Computed values

## orthorhombic NiSi₃P₃ (space group Imm2, no. 44)
DFT-r2SCAN results
ΔHf: -0.26 eV per atom